A Si atom (bonded to 2 H and 2 N, and to O of the surface) of intact adsorbed SiH2(NEt2)2 on hydroxylated monoclinic ZrO2(-111), with 4.5 bridging OH per nm² (coverage 0.75 per nm²) was studied in r²SCAN+rVV10 (remark: a bond of the surface opens), where its shortest Si-H bond distance equals 1.59 Å, its longest Si–H bond equals 1.60 Å, its shortest Si-N bond distance equals 1.76 Å, its longest Si–N bond equals 1.80 Å, its d(Si–O_surf) equals 1.71 Å and its height z (z = 0 at the top heavy atom of the adsorbate-free surface) equals 0.6 Å.